Simulation summary

## HAsO2 (Pc, no. 7)
r2SCAN results
crystallographic density Dx: 3.33 g cm⁻³
decomposition energy (negative if stable): 28 meV/atom
energy of cohesion: 3.88 eV/atom

## Ba2MgCl6 (Fm-3m)
r2SCAN results
crystallographic density Dx: 3.70 g cm⁻³
decomposition energy (negative if stable): 65 meV/atom
energy of cohesion: 4.13 eV/atom

## ScOI (C2/m, no. 12)
r2SCAN+rVV10 results
crystallographic density Dx: 4.67 g cm⁻³
decomposition energy (negative if stable): -25 meV/atom
energy of cohesion: 5.68 eV/atom

## Li2BaPb (Pmmn)
r2SCAN results
crystallographic density Dx: 5.09 g cm⁻³
decomposition energy (negative if stable): -35 meV/atom
energy of cohesion: 2.54 eV/atom
density of states at the Fermi level: 0.08 per eV per atom